Simulation summary

| Crystal | System | Theory | Remark | Binding energy E_b of the aluminum 2p3/2 level with respect to the vacuum level of the surface without adsorbates (calibrated to one measured line) [eV] |
|---|---|---|---|---|
| amorphous Al2O3 with 7.2 OH per nm² | surface Al atom (bonded to 5 O, and to N of the adsorbate; 2.0 Å below the adsorbate-free surface's top heavy atom) beside intact adsorbed aniline, coverage 0.90 per nm² | r2SCAN ΔSCF on r2SCAN+rVV10 geometries | one small patch, and a learned potential made the glass; the surface is metastable, as it has a lower form; its calibration, in a metal, may not carry over | 79.76 |